Calculated properties

| Compound | Space group | Functional | Remark | Magnetic moment [μB per atom] |
|---|---|---|---|---|
| Ca2TiNbO6 | P21/c | r2SCAN meta-GGA | the magnetic order is undecided | 0.00 |
| cubic double perovskite Ba2ScTaO6 | - | r2SCAN meta-GGA | - | 0.00 |
| LuTa2N2 | R-3m | r2SCAN meta-GGA | - | 0.00 |
| monoclinic ScVO4 | P2/c | r2SCAN meta-GGA | - | 0.00 |
| monoclinic SmBiAl2Mo2O12 | P2_1 | r2SCAN meta-GGA | 4f moments left out | 0.00 |
| monoclinic GeS | P2_1/m | r2SCAN+rVV10 | - | 0.00 |
| trigonal Re2SiO6 | P-31m | DFT (PBEsol) | - | 0.00 |
| hexagonal Sc2Ti2PN3 | P6_3/mmc | DFT (PBEsol) | - | 0.00 |
| WBO4 | I41/a | r2SCAN+U | - | 0.00 |
| orthorhombic TiNb4N14 | Cmmm | r2SCAN meta-GGA | - | 0.00 |
| rhombohedral CuBe2AlO4 | R-3m | r2SCAN+U | - | 0.00 |
| Pt3Zn2Te | I4/mmm | r2SCAN+rVV10 | - | 0.00 |
| monoclinic ordered SrAlTa0.5Nb0.5O5 | P2/c | r2SCAN meta-GGA | - | 0.00 |
| Co3Al3Si4 | Im-3m | r2SCAN meta-GGA | - | 0.00 |
| tetragonal CdAu2SiTe4 | I-42m | HSE06+D3 | - | 0.00 |
| tetragonal AgBeCdInPo4 | I-4 | r2SCAN meta-GGA | - | 0.00 |
| monoclinic Rb2Ba2ZrSb2Te2 | C2/c | r2SCAN meta-GGA | - | 0.00 |
| rhombohedral Sc4P3 | R-3m | r2SCAN meta-GGA | - | 0.00 |
| orthorhombic CaSc2O4 | Imma | r2SCAN meta-GGA | - | 0.00 |
| tetragonal CaLaC4 | I4_1/amd | r2SCAN meta-GGA | - | 0.00 |
| rhombohedral Tl4Ni3PdO14 | R-3m | r2SCAN+U | - | 0.00 |
| orthorhombic Y2BiTe4 | Imma | r2SCAN+rVV10 | - | 0.00 |
| MnWO4 | P2/c | r2SCAN+U | - | 0.00 |
| rhombohedral YTiN2 | R-3m | r2SCAN meta-GGA | - | 0.00 |